First-principles data

surface reaction CHC(CH)O_ads → CHCO_ads + CH_ads at the Al/Ru-terminated (110) surface of RuAl by r2SCAN+rVV10//rev-vdW-DF2 (remark: the same calculation in rev-vdW-DF2 missed its lab check; the slab's lower magnetic state isn't used) -> activation energy from the adsorbed reactant 0.47 eV
the reaction SiF2* → SiF* + F* on Co/Si-terminated CoSi2(110) by RPBE//rev-vdW-DF2 -> activation energy from the adsorbed reactant 0.74 eV, transition-state energy relative to the gas-phase reactant -0.77 eV
the reaction AlH2Br* → AlH2* + Br* on Al-terminated D023-ZrAl3(110) by rev-vdW-DF2 (remark: this method missed its lab check) -> activation energy from the adsorbed reactant 0.21 eV, transition-state energy relative to the gas-phase reactant -1.99 eV
reaction Cu(Me-amd)* → Cu* + Me-amd* on Al-terminated θ-CuAl2(001) precovered with 15.7 Al per nm², 1.46 nm² cell, Me-amd: N,N'-dimethylacetamidinate by RPBE//rev-vdW-DF2 (remark: the surface itself rearranges; an adsorbed state may be short-lived) -> activation energy from the adsorbed reactant 0.46 eV
dissociation of adsorbed Si₃H₈ into SiH₃SiH₂SiH₂* and H* on Si-terminated WSi₂(112) (tetragonal phase) bearing 4.8 CH₃ per nm², slab cell with a surface area of 1.24 nm² by rev-vdW-DF2 (remark: this method missed its lab check on clean surfaces' barriers) -> activation energy from the adsorbed reactant 0.81 eV, Ea,rev (from separately adsorbed products) 0.82 eV, transition-state energy relative to the gas-phase reactant 0.44 eV, change in apparent activation energy relative to the clean surface, both measured from the gas phase 0.72 eV
the reaction Mo(PhEt)2* → Mo(PhEt)* + PhEt* on Mo(110) precovered with 4.6 O per nm², 1.75 nm² cell, PhEt: ethylbenzene by RPBE//rev-vdW-DF2 (remark: the path may rise further; only an estimate, as no saddle converged; the reactant is unbound in this method, so this means little) -> activation energy from the adsorbed reactant 0.83 eV
reaction Ru(CH2CHCHCH2)(PhEt)* → Ru(CH2CHCHCH)(PhEt)* + H* on Ru(0001) precovered with 7.5 CO per nm², 1.59 nm² cell, PhEt: ethylbenzene by optB88-vdW//rev-vdW-DF2 (remark: the same calculation in rev-vdW-DF2 missed its lab check on clean surfaces' barriers; an adsorbate's ring lies on the surface, and has nearly left its metal; an adsorbed state may be short-lived) -> activation energy from the adsorbed reactant 0.56 eV
dissociation of adsorbed Ni(CH₂CHCH₂)₂ into adsorbed Ni(CH₂CHCH₂)(CH₂CHCH) and H on Ni/Si-terminated NiSi(111) with 7.8 preadsorbed Ni atoms per nm², slab cell with a surface area of 1.16 nm² by rev-vdW-DF2 (remark: this method missed its lab check on clean surfaces' barriers; an adsorbed state may be short-lived; the barrier may be far too high, as the path may not begin at the reactant's lowest pose; a lower path, on which other bonds change too, may exist) -> activation energy from the adsorbed reactant 1.14 eV